Calculated properties

rhombohedral AuRhS2 in R-3m, rhombohedral / HISS / min. optical phonon freq. at Γ (imag. as negative): 89.41 cm^-1